DFT results

Task: estimate the ωB97M-V//ωB97X-D3(BJ) result for the gas-phase dissociative ionization e⁻ + InMe2(OAc) → InMe2 + OAc⁺ (rearranged) + 2 e⁻ (remark: not checked against measurements).
Answer: minimum energy thermochemically required for the reaction at 0 K 12.27 eV

Task: estimate the B2GP-PLYP-D3(BJ)//ωB97X-D3(BJ) result for the gas-phase dissociative electron attachment e⁻ + InCl2(OSiMe3) → InCl(OSiMe3) + Cl⁻ (remark: not checked against measurements).
Answer: minimum energy thermochemically required for the reaction at 0 K 0.18 eV

Task: estimate the ωB97M-V//ωB97X-D3(BJ) result for F atom elimination from SiF(NH2)3 upon gas-phase electron capture to leave the Si(NH2)3⁻ anion (remark: not checked against measurements).
Answer: minimum energy thermochemically required for the reaction at 0 K 6.28 eV

Q: What does r2SCAN-D4//ωB97X-D3(BJ) give for the gas-phase ion-pair formation e⁻ + Sb(SiMe3)2 → Sb(SiMe3)⁻ + SiMe3⁺ + e⁻ (remark: not checked against measurements)?
A: The minimum energy thermochemically required for the reaction at 0 K is 7.21 eV.

Task: estimate the B2GP-PLYP-D3(BJ)//ωB97X-D3(BJ) result for the gas-phase dissociative electron attachment e⁻ + GaMe(NiPr2) → Ga(NiPr2) + CH3⁻ (remark: not checked against measurements).
Answer: minimum energy thermochemically required for the reaction at 0 K 1.06 eV

Q: What does CCSD(T)//ωB97X-D3(BJ) give for the gas-phase dissociative electron attachment e⁻ + CH2I2 → CH2I⁻ + I (remark: not checked against measurements)?
A: The minimum energy thermochemically required for the reaction at 0 K is 0.98 eV.

Q: What does ωB97M-V//ωB97X-D3(BJ) give for the CF3⁺ + CF3CO + 2e⁻ fragmentation channel of gas-phase (CF3)2CO under electron impact (parent molecule: hexafluoroacetone)?
A: The minimum energy thermochemically required for the reaction at 0 K is 12.45 eV.

Task: estimate the ωB97M-V//ωB97X-D3(BJ) result for the gas-phase dissociative ionization e⁻ + BCl(OMe) → BCl + OCH3⁺ (rearranged) + 2 e⁻ (remark: not checked against measurements).
Answer: minimum energy thermochemically required for the reaction at 0 K 11.17 eV

Q: What does ωB97M-V//ωB97X-D3(BJ) give for the gas-phase dissociative electron attachment e⁻ + GeCl(NMe2)2 → GeCl(NMe2)⁻ + NMe2 (remark: not checked against measurements)?
A: The minimum energy thermochemically required for the reaction at 0 K is 0.31 eV.

Q: What does B2GP-PLYP-D3(BJ)//ωB97X-D3(BJ) give for the gas-phase dissociative electron attachment e⁻ + BMe(OEt) → B(OEt)⁻ (as loosely held pieces) + CH3 (remark: not checked against measurements)?
A: The minimum energy thermochemically required for the reaction at 0 K is 1.50 eV.

Q: What does ωB97M-V//ωB97X-D3(BJ) give for the gas-phase ion-pair formation e⁻ + HfCl2(NH3) → HfCl(NH3)⁺ + Cl⁻ + e⁻ (remark: not checked against measurements; spin-contaminated)?
A: The minimum energy thermochemically required for the reaction at 0 K is 7.17 eV.

Task: estimate the B2GP-PLYP-D3(BJ)//ωB97X-D3(BJ) result for the gas-phase dissociative electron attachment e⁻ + GaCl2(OMe) → GaCl(OMe)⁻ + Cl (remark: not checked against measurements).
Answer: minimum energy thermochemically required for the reaction at 0 K 1.55 eV